Simulation summary

Calculations on an isolated slab with 2 metal-atom layers built from bulk P42/nmc ZrO₂ in the (110) orientation (indexed on a 3.6 × 3.6 × 5.2 Å cell, in-plane lattice relaxed, with areas as cut, bare, held to its symmetry) with r2SCAN+rVV10 (remark: not checked against measurements; the film left that phase as it relaxed, and what it became depends on the search) yield a vertical distance from cation layer 1 to cation layer 2, counted from the surface and averaged over the upper and lower faces of 2.720 Å. With r2SCAN+rVV10, we obtain for a free-standing (112) film of 8 cation layers cut from tetragonal (P42/nmc) Hf0.5Zr0.5O2 (indexed on a 3.6 × 3.6 × 5.2 Å cell, Hf and Zr in alternate planes, with 1 HF taken up on each face per 37 Å² cell) (remark: not checked against measurements; it may have no barrier to the lower form; sensitive to the arrangement of H; only metastable) a cation interlayer distance d_1,2, counted from the higher-vacuum-level face of 1.657 Å, a cation interlayer distance d_2,3, counted from the higher-vacuum-level face of 1.891 Å, a cation interlayer distance d_3,4, counted from the higher-vacuum-level face of 1.812 Å, a cation interlayer distance d_4,5, counted from the higher-vacuum-level face of 1.807 Å, a cation interlayer distance d_5,6, counted from the higher-vacuum-level face of 1.811 Å and a cation interlayer distance d_6,7, counted from the higher-vacuum-level face of 1.871 Å. Calculations on a freestanding (001)-oriented brookite (Pbca) TiO₂ film 5 cation layers thick (indexed on a 9.2 × 5.4 × 5.1 Å cell, bare) with r2SCAN+rVV10 (remark: not checked against measurements) yield a vertical distance from cation layer 1 to cation layer 2, counted from the surface and averaged over the upper and lower faces of 2.795 Å and a vertical distance from cation layer 2 to cation layer 3, counted from the surface and averaged over the upper and lower faces of 2.551 Å. Calculations on a free-standing (110) film of 3 cation layers cut from zinc blende (F-43m) ZnO (indexed on a 4.5 × 4.5 × 4.5 Å cell, bare) with r2SCAN+rVV10 (remark: not checked against measurements) yield a vertical distance from cation layer 1 to cation layer 2, counted from the surface and averaged over the upper and lower faces of 1.420 Å. With r2SCAN+rVV10, we obtain for a freestanding (10-10)-oriented film of wurtzite AlN (P63mc, 6 cation layers thick) (at +2% biaxial strain, bare) (remark: not checked against measurements) a vertical distance from cation layer 1 to cation layer 2, counted from the surface and averaged over the upper and lower faces of 2.571 Å, a vertical distance from cation layer 2 to cation layer 3, counted from the surface and averaged over the upper and lower faces of 2.624 Å and a vertical distance from cation layer 3 to cation layer 4, counted from the surface and averaged over the upper and lower faces of 2.647 Å. With r2SCAN+rVV10, we obtain for a suspended 5-cation-layer-thick membrane cut parallel to the (011) plane of polar orthorhombic HfO₂ (Pmn2_1) (indexed on a 3.4 × 5.1 × 3.8 Å cell, bare, faces named by its polarization as cut) (remark: not checked against measurements; the film left that phase as it relaxed, and what it became depends on the search) a cation interlayer distance d_1,2, counted from the positive polar face of 3.159 Å, a cation interlayer distance d_2,3, counted from the positive polar face of 3.146 Å, a cation interlayer distance d_3,4, counted from the positive polar face of 3.146 Å and a cation interlayer distance d_4,5, counted from the positive polar face of 3.159 Å. With r2SCAN+rVV10, we obtain for a free-standing (110) film of 16 cation layers cut from zinc blende (F-43m) GaN (indexed on a 4.5 × 4.5 × 4.5 Å cell, bare) (remark: not checked against measurements) a vertical distance from cation layer 1 to cation layer 2, counted from the surface and averaged over the upper and lower faces of 1.340 Å, a vertical distance from cation layer 2 to cation layer 3, counted from the surface and averaged over the upper and lower faces of 1.653 Å, a vertical distance from cation layer 3 to cation layer 4, counted from the surface and averaged over the upper and lower faces of 1.570 Å, a vertical distance from cation layer 4 to cation layer 5, counted from the surface and averaged over the upper and lower faces of 1.597 Å, a vertical distance from cation layer 5 to cation layer 6, counted from the surface and averaged over the upper and lower faces of 1.588 Å and a vertical distance from cation layer 6 to cation layer 7, counted from the surface and averaged over the upper and lower faces of 1.590 Å. With r2SCAN+rVV10, we obtain for an unsupported 8-cation-layer slab model of the (0001) surface of α-Al₂O₃ (corundum, R-3c) (indexed on a 4.8 × 4.8 × 13.0 Å cell, with 1 × (O replaced by 2 F) on each face per 20 Å² cell) (remark: not checked against measurements) a vertical distance from cation layer 1 to cation layer 2, counted from the surface and averaged over the upper and lower faces of 2.008 Å, a vertical distance from cation layer 2 to cation layer 3, counted from the surface and averaged over the upper and lower faces of 2.221 Å, a vertical distance from cation layer 3 to cation layer 4, counted from the surface and averaged over the upper and lower faces of 2.156 Å and a vertical distance from cation layer 4 to cation layer 5, counted from the surface and averaged over the upper and lower faces of 2.158 Å.